Computed values

[r2SCAN-D4/SMD//B3LYP-D4] aqueous reaction Si(NH2)3(N(SiH3)2) + H3PO4 → Si(NH2)3(OP(O)(OH)2) + SiH3(NHSiH3), undissociated species, c = 1 mol/L, pure H2O as implicit solvent only (remark: checked against only a few measurements): ΔG at 25 °C = -80.7 kJ/mol
[r2SCAN+rVV10] freestanding (1̄01)-oriented monoclinic ZrO₂ (P21/c) thin film with a thickness of 8 cation layers, 2 F in place of one O, substitution density 3 per 35 Å² on each surface (remark: not checked against measurements): mean Bader charge of the cations in cation layer 1, counted inward from the surface and averaged over the two faces = 2.76 e, mean Bader charge of the cations in cation layer 2, counted inward from the surface and averaged over the two faces = 2.71 e, mean Bader charge of the cations in cation layer 3, counted inward from the surface and averaged over the two faces = 2.68 e, mean Bader charge of the cations in cation layer 4, counted inward from the surface and averaged over the two faces = 2.67 e
[r2SCAN] cubic BAs, hydrogen-for-arsenic substitution, charge-neutral defect, H displaced from the lattice site after relaxation: off-centre shift of hydrogen relative to the lattice site = 1.00 Å
[r2SCAN + T-matrix and Boltzmann transport] corundum-type Ga₂O₃, boron-for-gallium substitution, isotropic average, 1×10²⁰ cm⁻³ neutral defects, B displaced from the lattice site after relaxation (remark: this method missed its lab check; the change in the bonds probably reaches beyond the atoms calculated): κL at 200 K = 21.6 W/mK, κL at 400 K = 10.4 W/mK, κL at 600 K = 7.01 W/mK
[r2SCAN+rVV10] EtSH adsorbed on α-quartz SiO2(0001) with 9.7 geminal silanols per nm², coverage 0.70 per nm², intact: d_min(H···S) for O-H···S hydrogen bonds donated by the surface = 2.17 Å
[r2SCAN-D4//ωB97X-D3(BJ)] gas-phase dissociative electron attachment e⁻ + Fe(OH)(Me-amd) → Fe(Me-amd)⁻ + OH, Me-amd: N,N'-dimethylacetamidinato (remark: not checked against measurements): reaction threshold energy from thermochemistry at 0 K = 4.17 eV
[HSE06 on r2SCAN geometries] amorphous indium gallium oxide with an atomic In:Ga ratio of 1:5, O atom (bonded to 3 Ga; 3.42 Å from the defect) at interstitial H (charge -1; as a hydroxyl; nearest metals Ga at 2.6 Å, Ga at 2.6 Å, Ga at 2.7 Å, Ga at 2.8 Å and Ga at 2.8 Å) (remark: such values missed their lab check; a learned potential made the glass; metals trap two of the electrons, and in HSE06 such forms are almost never as stable as charge +1; includes a lasting rearrangement of the glass): nuclear quadrupole coupling constant C_Q of ¹⁷O = 4.70 MHz
[r2SCAN+rVV10] Sb6 cluster adsorbed on Si(111) with 1 ML H (H to top Si atom ratio of 1:1) (remark: this method missed its lab check; reactions weren't searched for, so a lower one may exist): energy of a surface-bond-breaking form relative to the ground-state intact form = -0.25 eV
[RPBE on rescaled r2SCAN geometries] NiSi₂ in Fm3̄m, freestanding 0.62-nm-thick (111)-oriented thin film, conduction along [101̄] at 300 K, slab of 6 atomic layers cleaved to leave Si 0.78 Å above the underlying Ni plane on each face, ordered array of 8 Cl adatoms per nm² on the upper face (remark: not checked against measurements; for the clean film: a slightly lower magnetic state may exist): G_bal/G_bal,clean along the same crystal direction = 0.980
[r2SCAN+rVV10] a-InGaZnO₄, one H2O molecule, energetically preferred site in one glass model, centered 2.33 Å from the nearest atom of the unperturbed network, closest approach H–O at 1.48 Å, guest at rest (remark: a learned potential made the glass; bonds of the glass change; for the intact gas, which may also react with the glass): net molecular charge (Bader) = -0.03 e, r_max (longest bond in the molecule) = 1.041 Å, max. atomic displ. (host atoms) = 0.41 Å, glass-network distortion energy ΔE_dist = 0.63 eV
[HISS] substitutional fluorine impurity (F_O) in amorphous In-Ga-Zn-O of composition In:Ga:Zn = 2:1:2, O site originally coordinated by two Zn (2.00, 2.10 Å) and two In (2.15, 2.18 Å), Fermi level at the CBM, relative to ½F₂ and ½O₂ (remark: a learned potential made the glass; not checked against measurements; one site in one model): formation energy of the defect in the +1 charge state = -0.82 eV
[ωB97X-D3(BJ)] gaseous RuH(CO)4⁻, singlet, anion of: tetracarbonylhydridoruthenium: largest ∠C–Ru–H = 180 deg